ωB97X-D3(BJ) predicts that the prereaction complex for the ligand exchange MoH₃Cl(g) + SiH₄(g) → MoH₄(g) + SiH₃Cl(g) (triplet) has a Mo–Cl distance (bond broken in the reaction) of 2.27 Å, a Mayer bond index of the Mo-Cl bond that the reaction cleaves of 1.01, a Si–H distance (bond broken in the reaction) of 1.57 Å, a Mayer bond index of the Si-H bond that the reaction cleaves of 0.57, a molybdenum–hydrogen distance for the bond that the reaction forms of 1.83 Å and a Mayer bond order of the Mo–H bond formed in the reaction of 0.35. ωB97X-D3(BJ) predicts that the product complex of the gas-phase abstraction Mo((CH3)3CN)2Cl2 + CH3 → Mo((CH3)3CN)2Cl + CH3Cl (doublet) has a Mo–Cl distance (bond broken in the reaction) of 2.59 Å, a Mayer bond index of the Mo-Cl bond that the reaction cleaves of 0.35, a carbon–chlorine distance for the bond that the reaction forms of 1.79 Å and a Mayer bond order of the C–Cl bond formed in the reaction of 0.89. ωB97X-D3(BJ) gives the gas-phase proton-transfer reaction Mo(CH₃O)Cl₄ + CH₃OH → Mo(CH₃O)₂Cl₃ + HCl a R_Mo–Cl (reacting bond in reactant 1) of 2.29 Å, a MBO(Mo–Cl) for the reacting bond in the first reactant of 1.07, a Hirshfeld atomic charge on molybdenum in reactant 1 of 0.72 e, a H–O bond length (reacting bond, second reactant) of 0.96 Å and a second-reactant Mayer bond order for the H–O bond that undergoes reaction of 0.98.